Computed values

At the r²SCAN+rVV10 level, MgSn2As2 (R-3m, #166) shows a G of 33 GPa and an elastic modulus of 83 GPa. At the r²SCAN level, the (110) surface of V20PtSi4C7 (Cmm2) shows a surface formation energy of 2.58 J/m^2. According to r²SCAN, CeFe2Al10 (Cmcm, #63) has a maximum atomic magnetic moment μ_max of 1.23 μ_B, a saturation magnetic polarisation J_s of 0.00 T and a magnitude of the spin polarisation P at the Fermi energy of 0.00 %. According to r²SCAN, a neutral Bi vacancy in BiPdS (P213) (Bi-rich) has a formation energy E_f of 2.15 eV.